DFT results

Au2Ag2AsF (Fdd2) by SevenNet-l3i5 (machine-learned potential) => lowest optical phonon frequency at Γ (imaginary shown as negative) -124.8 cm⁻¹
ordered Hg0.5Zn0.5S (Pna2_1) by Stillinger-Weber (force field) => lowest optical phonon frequency at Γ (imaginary shown as negative) 56.85 cm⁻¹
AgZr2Sc2 (I4/mmm) by SevenNet-l3i5 (machine-learned potential) => lowest optical phonon frequency at Γ (imaginary shown as negative) 59.61 cm⁻¹
Mg4NiO5 (C2/m) by rigid-ion Morse (force field) => lowest optical phonon frequency at Γ (imaginary shown as negative) 174.8 cm⁻¹
HfTiN2 (I41/amd) by DFT (LDA) => lowest optical phonon frequency at Γ (imaginary shown as negative) 146.3 cm⁻¹
Hf2ZrCo3 (P4/mmm) by PET-OMat-S (machine-learned potential) => lowest optical phonon frequency at Γ (imaginary shown as negative) 61.07 cm⁻¹
Ru4WTi3 (R-3m) by SevenNet-0 (machine-learned potential) => lowest optical phonon frequency at Γ (imaginary shown as negative) 84.14 cm⁻¹
Sr2SiO4 (Fddd) by rigid-ion Morse (force field) => lowest optical phonon frequency at Γ (imaginary shown as negative) 52.66 cm⁻¹
SnPd2Sc (P6_3/mmc) by PET-MAD-S 1.6 (machine-learned potential) => lowest optical phonon frequency at Γ (imaginary shown as negative) 47.61 cm⁻¹
BaNi2Si (R-3m) by DFT-PBEsol => lowest optical phonon frequency at Γ (imaginary shown as negative) 58.16 cm⁻¹
CaMg5La4 (P4/mmm) by SevenNet-l3i5 (machine-learned potential) => lowest optical phonon frequency at Γ (imaginary shown as negative) 31.94 cm⁻¹
W2Nb2O11 (R-3m) by PET-OMat-S+D3(BJ) (machine-learned potential) => lowest optical phonon frequency at Γ (imaginary shown as negative) -39.96 cm⁻¹